Computed values

PBEsol gives magnesium titanate [R-3c, No. 167] (at 12 GPa) a change in volume of -5.290 %.
PBEsol gives GaAlSb2 [F-43m, No. 216] a density of 4.878 g/cm³, a mean distance to the nearest neighbour of 2.655 Å and a lattice constant a of 12.28 Å.
PBE gives Ba2CaWS6 [I4/m, No. 87] (-3% biaxial strain in the (001) plane, other dimensions held) an energy relative to the unstrained cell of 18.21 meV/atom and a mean in-plane stress, positive in tension of -4.124 GPa.
PBE gives hafnium silicate [I-4m2, No. 119] (-0.75% biaxial strain in the (001) plane) a calculated band gap of 4.13 eV. Measurements on unstrained HfSiO4 (amorphous) find a band gap of 6.0 eV.
PBE0@PBE predicts that LiRhO2 [Fd-3m] has a calculated smallest direct gap of 3.956 eV.
PBEsol predicts that NaLiY2S4 [P1, No. 1] (Cm order) (remark: doubtful: it relaxed to a cell whose proportions differ from the given one's by over 8%) has a volume of 20.8 Å³ per atom.
PBEsol predicts that manganese selenide [Cmc21, No. 36] (+1% uniaxial strain along [010]) has a largest spin moment on one atom of 3.923 μB, an energy relative to the unstrained cell of 0.130 meV/atom and a uniaxial stress, positive in tension of 0.286 GPa.
LDA+U predicts that Mg3MnO4 [C2/m, No. 12] has a largest spin moment on one atom of 4.552 μB.